{"formula": "Ti4CuSi4", "sg": "C2/m, #12", "case": "neutral Ti_i, 27-atom cell", "xc": "PBEsol", "electronic density of states near the Fermi level (within about 0.4 eV) [states/eV per atom]": 0.522}
{"formula": "Zn2SiO4 phase II", "case": "Pt_Zn, 1 in 8", "xc": "PET-OMat-S (machine-learned potential)", "substitution energy [eV]": 5.32}
{"formula": "Cs2KIrBr6", "sg": "Fm-3m, #225", "xc": "HSE06", "computed largest gap near E_F [eV]": 3.040, "computed gap between the highest occupied and lowest unoccupied levels [eV]": 3.040}
{"formula": "MgScCu2Ga2", "sg": "P-3m1", "case": "(11-20) surface, 4.2 Å film", "xc": "r2SCAN", "vacuum work function [eV]": 4.27}